Simulation summary

K2CaSn2S4 (space group C2/m) / SevenNet-l3i5 (machine-learned potential) / atomic volume 32.2 Å^3/atom
TiHf₆Zr₂ (space group No. 38) / r²SCAN / atomic volume 21.7 Å^3/atom